First-principles data

r²SCAN on HSE06 geometries predicts that the F_i-V_Ga associate in Ga1 N1 (charge -1, spin 1/2, about C1 symmetry, nucleus: Ga with 4 N at 1.91 to 1.96 Å, 1.91 Å from the atom with the most spin) (remark: the isotropic part lacks core polarization; in a test radical the isotropic part was over 25% off the all-electron value) has a ⁶⁹Ga isotropic hyperfine coupling of -101 MHz and an axial hyperfine coupling constant b of ⁶⁹Ga (with A∥ = a + 2b) of 1.12 MHz.